Computed values

tetragonal TiCoNi6 (P4/mmm); r2SCAN; lattice constant a 5.008 Å; lattice constant c 3.528 Å
tetragonal GaNbO4 (I-4); PBEsol; lattice constant a 5.961 Å; lattice constant c 8.430 Å